{"compound": "Al2Ga4La", "space_group": "Immm", "method": "r2SCAN", "interband ε_2 at 3 eV": 23, "interband ε_2 at 5 eV": 7.8}
{"compound": "AsCHf2", "space_group": "R3m", "method": "r2SCAN", "interband ε_2 at 0.5 eV": 13, "interband ε_2 at 0.75 eV": 11, "interband ε_2 at 1 eV": 6.1, "interband ε_2 at 1.25 eV": 5.5, "interband ε_2 at 1.5 eV": 8.0, "interband ε_2 at 2 eV": 11}
{"compound": "EuSn", "space_group": "Cmcm", "method": "r2SCAN", "interband ε_2 at 3 eV": 14, "interband ε_2 at 5 eV": 7.0}
{"compound": "BaIn2Sb2", "space_group": "R-3m", "method": "r2SCAN+rVV10", "interband ε_2 at 0.5 eV": 2.6, "interband ε_2 at 0.75 eV": 2.4, "interband ε_2 at 1 eV": 2.6, "interband ε_2 at 1.25 eV": 3.2, "interband ε_2 at 1.5 eV": 5.6, "interband ε_2 at 2 eV": 12}